Computed values

crystal & symmetry & system & functional & remark & Fermi contact hyperfine constant of ⁷⁵As [MHz] & b(⁷⁵As) (anisotropic hf term, A∥ = a + 2b) [MHz] \\
\hline
zinc-blende GaAs & F-43m & Ga on As's site next to N on As's site, charge -1, spin 1/2, about C1 symmetry, nucleus: As with 4 Ga at 2.45 to 2.50 Å, 4.0 Å from the atom with the most spin & DFT-HSE06 & the isotropic part lacks core polarization; in a test radical the isotropic part was over 25% off the all-electron value & 58.8 & 18.5 \\